Within r2SCAN+rVV10, the reaction SiHCl3(g) → SiHCl2* + Cl* (dissociative adsorption) at two bonded surface atoms (bare Ge and bare Ge) on otherwise H-covered Si(110) (1.25 nm² cell) is found to have a Si-Ge bond length of the newly formed bond in the product of 2.40 Å and a Cl-Ge bond length of the newly formed bond in the product of 2.20 Å. An O atom (bonded to H and C, and to Zr of the surface; donating an H bond to O) of intact adsorbed iPrOH on clean monoclinic ZrO₂(1̄11) surface (coverage 0.75 per nm²) was studied in r2SCAN+rVV10, where its O–H bond length equals 1.03 Å, its O–C bond length equals 1.44 Å, its distance from adsorbate O to the bonded surface Zr atom equals 2.25 Å, its d(H···O) of the donated H-bond equals 1.53 Å and its height h above the top non-H atom of the adsorbate-free slab equals 0.7 Å. 2L-SnSe₂ (antiparallel, AbC AcB → AbC BaC sliding) (under a vertical pressure of 8 GPa, sites lettered from the bottom, anions in capitals) was studied in optB86b-vdW (remark: not checked against measurements; sensitive to the choice of valence shells), where its shear domain wall energy (Frenkel-Kontorova model) equals 1.534 eV/nm, its formation energy of a tensile domain wall within the FK model equals 2.486 eV/nm and its tensile domain wall width (Frenkel-Kontorova model) equals 2.47 nm. The etch step HCl(g) → Cl (on 1 Ti) + H (on 1 O) (HCl splitting its H-Cl bond, starting over Ti and O) on bare anatase TiO2(101) (1.16 nm² cell) was studied in ωB97M-V//r2SCAN+rVV10 (remark: not checked against measurements), where its adsorption energy before reaction (negative if bound) equals -0.53 eV and its product energy with respect to the separated reactants equals -1.02 eV. A N–vacancy defect pair (N(O)–V(O)) in monoclinic ordered Hf₀.₅Zr₀.₅O₂ (Pc) (polar orthorhombic phase, Hf and Zr in alternate (001) planes, charge 0, spin 1/2, on the O site with 1 Hf and 2 Zr at a mean 2.11 Å and the O site with 2 Hf and 2 Zr at a mean 2.19 Å, about C1 symmetry, nucleus: O with 2 Hf at 2.04 to 2.13 Å and 1 Zr at 2.16 Å, 3.19 Å from the atom with the most spin) was studied in DD-PBE0 on HSE06 geometries, where its a_iso(¹⁷O) equals -12.4 MHz, its axial component of the ¹⁷O hyperfine tensor, (A∥ − A_iso)/2 equals -3.90 MHz, its eQV_zz/h at the ¹⁷O nucleus equals 1.35 MHz and its spin density integrated over the atom's Voronoi cell equals 0.049 electrons. Within PBEsol, monoclinic (P21/c) ZrO2 with La on 6.25% of the cation sites and compensating vacancies on 1.56% of the O sites (clamped to the polar phase's (001) plane at -3% biaxial strain, in its own lowest orientation, one quasi-random Zr30La2O63 cell) (remark: not checked against measurements) is found to have a shortest edge length of the pseudo-cubic unit cell of 4.924 Å, a length of the middle pseudocubic axis of 5.126 Å and a long-axis lattice parameter of the pseudocubic cell of 5.419 Å. Within optB88-vdW//r2SCAN+rVV10, the reaction Mo(MeCp)(CO)2(NO) → O* + C8H7MoNO2* (Mo(MeCp)(CO)2(NO) = dicarbonyl(methylcyclopentadienyl)(nitrosyl)molybdenum) at a full inhibitor layer of bis(dimethylamino)dimethylsilane (bound by SiMe2(NMe2)2 → SiC6H17N2* + ½ H2; 2.0 per nm²), less one molecule per cell, on clean Mo(110) (1.54 nm² cell) (remark: not checked against measurements; from a constrained structure, not a true saddle) is found to have an ETS − E(separated reactants) of -7.08 eV and a shift of the transition-state energy by the inhibitor, inhibited less uninhibited surface, each at its best site of -1.10 eV. Within r2SCAN-D4/SMD//B3LYP-D4, the aqueous reaction HF + Si(OH)(GeH3)2(SiH3) → SiF(OH)(GeH3)2 + SiH4 (undissociated molecules at 1 mol/L in pure water, no explicit solvent) (remark: checked against only a few measurements; the continuum hydrates HF too weakly) is found to have a reaction Gibbs energy ΔrG at 25 °C of -128.9 kJ/mol. Within RPBE, a pseudomorphically strained Al thin film on an adsorbate-free W-terminated WC(0001) substrate (remark: the same calculation in r2SCAN+rVV10 missed its lab check on wetting) is found to have a ΔE per atom for adding monolayer 1 from unstrained bulk metal (< 0 for wetting) of -0.68 eV, a per-atom energy of added monolayer 2 with the unstrained bulk metal as zero of -0.28 eV, a per-atom energy of added monolayer 3 with the unstrained bulk metal as zero of -0.02 eV, an areal energy cost of depositing the first monolayer from the bulk metal (negative if favorable) of -1.48 J m⁻² and a per-atom atomization energy of the first adsorbed monolayer, to free atoms and the bare substrate of 3.83 eV. A Si–vacancy defect pair (Si(Ga)–V(Ga)) in GaN (charge 0, spin 1, about C1 symmetry, nucleus: Si with 4 N at 1.70 to 1.80 Å, part of the defect, 5.15 Å from the atom with the most spin) was studied in r2SCAN on HSE06 geometries (remark: the ground state is unsure; the isotropic part lacks core polarization), where its isotropic hyperfine interaction with the ²⁹Si nucleus equals 0.34 MHz and its anisotropic part b of the silicon-29 hyperfine interaction (where A∥ = a + 2b) equals -0.13 MHz. Within LDA, Ca:ZrO₂ in the antipolar Pbca phase, 3.12 cation% Ca, with compensating V_O on 1.56% of O sites (clamped to the polar phase's (001) plane at 0% biaxial strain, in its own lowest orientation, one quasi-random Zr31CaO63 cell) (remark: not checked against measurements) is found to have an energy above the polar Pca2_1 film of -9.9 meV per formula unit. Within PBE0-D3(BJ)//ωB97X-D3(BJ), ion-pair production in the gas phase (e + PtCl₂(CO) → CO⁺ + PtCl₂⁻ + e) (remark: not checked against measurements) is found to have a 0 K thermochemical threshold energy of 12.31 eV.